Within HSE12, the (11-20) surface of zinc hafnium nitride (ZnHfN2) (P3m1) (4.8 Å film) is found to have a calculated minimum direct band gap of 3.255 eV.
Within HSE06+D3(BJ), Zr2SSe2Te (Cm) is found to have a calculated minimum direct band gap of 0.449 eV.